1. MoGaAl(114) (space group I41md, #109): r2SCAN meta-GGA surface energy 2.13 J/m2
2. MnSnO4 (space group Pbcn, #60): r2SCAN+rVV10 formation energy -1.93 eV/atom
3. ZrPdSb(112) (space group Pnma, #62): r2SCAN meta-GGA surface energy 1.16 J/m2
4. Ba7In4HfTa4O24 (space group R3m, #160): r2SCAN meta-GGA energy above competing phases 27 meV/atom, cohesive energy 6.24 eV/atom
5. Zn2BPN4(112) (space group I-4, #82): r2SCAN meta-GGA (remark: may be polar) surface energy 2.29 J/m2
6. Y12Co5Al (space group Immm): r2SCAN meta-GGA bulk modulus 55 GPa
7. MgAlSbTe (space group Pca21, #29): r2SCAN+rVV10 formation energy -0.58 eV/atom
8. Zr2Cd3(001) (space group I4/mmm, #139): r2SCAN meta-GGA surface energy 0.87 J/m2
9. CoAsS (space group P213): DD-r2SCANH with spin-orbit coupling computed band gap 1.40 eV [measured: CoAsS (cobaltite, Pca21): band gap = 0.5 eV]
10. Pd5Au4In (space group Cmmm), (131) surface: r2SCAN meta-GGA surface energy 1.30 J/m2
11. Ti2InSn (space group I4/mmm, #139): r2SCAN meta-GGA magnetic moment 0.00 μB/atom
12. Gd2CrO6 (space group C2/c): HSE06 hybrid DFT computed least direct gap 2.23 eV
13. RhSnCl5 (space group P21, #4): r2SCAN meta-GGA formation energy -1.00 eV/atom
14. W2AlGeSi2 (space group Aem2, #39): r2SCAN meta-GGA density 10.20 g/cm³, cohesive energy 5.62 eV/atom, states at Fermi level 0.297 per eV per atom
15. Ni2Te3Se (space group P63mc, #186): r2SCAN+rVV10 computed band gap 0.00 eV
16. Ni2PtIrO8(010) (space group Cmm2, #35): r2SCAN meta-GGA surface energy 1.09 J/m2